r2SCAN+D4 run on ZrGeTe (P4/nmm) finished: net magnetic moment = 0.00 μB/atom
DFT (r2SCAN) run on Fe8Al3B6 (Cmmm, orthorhombic) finished: net magnetic moment = 0.85 μB/atom
DFT (r2SCAN) run on RbAu4HgP2 (I4/mmm, tetragonal) finished: net magnetic moment = 0.00 μB/atom
r2SCAN+D4 run on SbS2F7 (P1, triclinic) finished: net magnetic moment = 0.00 μB/atom
DFT (PBE) run on Zr3Sn (Fm-3m, cubic) finished: net magnetic moment = 0.22 μB/atom
DFT (PBEsol) run on MgHf3S6 (C2/m, monoclinic) finished: net magnetic moment = 0.00 μB/atom
HSE06+D3 run on Si5H3Cl (P3, trigonal) finished: net magnetic moment = 0.00 μB/atom
DFT (r2SCAN) run on CsRb2LuF6 (Pc, monoclinic) finished: net magnetic moment = 0.00 μB/atom
DFT (r2SCAN) run on Rb2VO3F (Cm, monoclinic) finished: net magnetic moment = 0.00 μB/atom
r2SCAN+rVV10 run on AuI (P42/ncm, tetragonal) finished: net magnetic moment = 0.00 μB/atom
hybrid DFT (HSE06) run on Y2O2(O2) (C2/m, monoclinic) finished: net magnetic moment = 0.00 μB/atom
DFT (r2SCAN) run on Zr2AuH2 (I4/mmm) finished: net magnetic moment = 0.00 μB/atom